MgCdSeS (Pca21) was studied in DFT-HSE06, where its cell volume per atom equals 26 A^3/atom. Within the RPA on formation and cohesion (on r2SCAN's orbitals), Mn2Co3Si (P-3m1) (remark: from α-Mn and ferromagnetic hcp Co) is found to have an E$_{f}$ (RPA) of -0.25 eV per atom. The (112) surface of Co4Be3Ge (P4/mmm) was studied in DFT-r2SCAN (remark: on (112), with the saddle 0.11 eV below the gas), where its r2SCAN E$_{act}$ for surface dissociation of NH$_{3}$ (gas-phase initial state) equals 0.00 eV. Ga$_{4}$GeSb$_{2}$Te(102) surface (I$\bar{4}$) was studied in DFT-r2SCAN, where its γ$_{surf}$ equals 0.6 J m-2. SrCaMgP$_{2}$ (Cmc2$_{1}$) was studied in DFT-HSE06, where its calculated minimum direct energy gap equals 2.09 eV and its calculated energy gap including spin-orbit interaction equals 1.82 eV. scheelite-type SrCrO$_{4}$(213) surface (nonmagnetic calculation) was studied in DFT-r2SCAN, where its ionization potential (IP) equals 7.5 eV. Within r2SCAN+rVV10, Ag$_{3}$PSe$_{4}$ (Pmn2$_{1}$) is found to have a cell volume per atom of 24 A^3/atom. Within DFT-r2SCAN, ZnMn$_{2}$Te$_{4}$(110) surface (Fd$\bar{3}$m) is found to have a γ$_{surf}$ of 0.4 J m-2. wurtzite-kesterite Cu$_{2}$ZnSiSe$_{4}$ was studied in DFT-HSE06, where its calculated E$_{g}$ equals 2.0 eV. Measurements on it find a band gap of 2.22 eV (wurtz-kesterite, direct). Within r2SCAN+rVV10, TaOsB (Pmma) is found to have a G of 143 GPa and a Young's modulus of elasticity of 375 GPa. V$_{5}$Ge$_{3}$ (I4/mcm) was studied in r2SCAN+rVV10, where its calculated density equals 7.16 g/cm³, its energy relative to the most stable decomposition products equals -34 meV atom⁻¹, its E$_{coh}$ equals 5.05 eV per atom and its N(E$_{F}$) equals 0.34 per eV per atom. K$_{3}$LiPtO$_{4}$ (C2/c) was studied in DFT-HSE06, where its formation energy from the elements equals -1.2 eV per atom. Pb$_{5}$Te$_{4}$Se (I4/mmm) was studied in r2SCAN+rVV10, where its calculated E$_{g}$ equals 0.7 eV. Within DFT-r2SCAN, Er$_{4}$Ni$_{3}$Ge (Pmm2) is found to have a G of 27 GPa and a Young's modulus of elasticity of 74 GPa. Within DFT-r2SCAN, Fe$_{4}$CoAl$_{2}$(11$\bar{2}$0) surface (R$\bar{3}$m) is found to have a vacuum work function of 4.7 eV. Zr3CoGa3 (C2/m) was studied in DFT-r2SCAN, where its calculated density equals 7.18 g/cm³, its energy relative to the most stable decomposition products equals 38 meV atom⁻¹, its E$_{coh}$ equals 4.93 eV per atom and its N(E$_{F}$) equals 0.52 per eV per atom.